## K3Cl2Br in P-3m1, +2% biaxial strain in the (0001) plane
SCAN results
calculated band-gap energy: 5.18 eV

## zinc-blende tantalum carbide
revPBE results
bulk modulus B0: 221 GPa
experiment: TaC (Fm-3m): bulk modulus = 330 GPa (298 K, isothermal)

## CaSrCuO3 in Imm2
DFT-LDA results
E_form: -2.43 eV/atom

## Au4CdNa2S4 in No. 72
DFT (PBE) results
theoretical density: 6.979 g cm⁻³
nearest-neighbor distance averaged over all atoms: 2.477 Å
cell length a: 6.831 Å
b-axis length: 10.23 Å
lattice constant c: 14.64 Å
average distance from the Na site to its 8 nearest neighbors: 3.218 Å

## Ba2ScGaO4F2 in I4/mmm, +1% biaxial strain in the (110) plane
DFT-LDA results
relative change in the (110) interplanar spacing: -0.745 %

## ordered Sn0.2Si0.8C in No. 160, under uniaxial strain of -1.5% in the [11-20] direction
DFT (PBEsol) results
V/N: 11.3 Å³ per atom

## GeSb2SeTe3, sheet, biaxial in-plane strain ε = +2%
PBE+D2 results
remark: doubtful
ionization potential: 4.67 eV

## copper aluminum oxide in No. 160
MACE-MPA-0 (machine-learned potential) results
E_form: -1.79 eV/atom